Computed values

formula & space group & system & functional & remark & result \\
\hline
K$_{6}$Si$_{2}$O$_{7}$ & No. 14 & O-site vacancy, Wyckoff 4e, fractional coordinates (0.43, 0.66, 0.63), defect formation energy minimized over allowed chemical potentials & r2SCAN with HSE06 band edges & further charges may be stable & formation energy with Fermi level in mid gap 0.46 eV \\
TiPdGe & Pnma & (001) surface, ending in Pd over Ge & r²SCAN & - & tensile surface stress averaged over directions 2.6 N/m \\
alpha-Al2O3 & R-3c & Si on Al's site next to a vacancy of Al & HSE & Si_Al–v_Al can rearrange into a lower defect; another spin is within 0.1 eV & net spin moment (charge +1) 3 μB \\
thiospinel Cr$_{4}$FeCuS$_{8}$(110) & - & top layer a half-occupied layer of Cr$_{2}$S$_{4}$, then CuFeCr$_{2}$S$_{4}$ & r²SCAN & - & outer atoms move out from slab middle (S) 0.01 Å; outer atoms move out from slab middle (Cr) -0.28 Å \\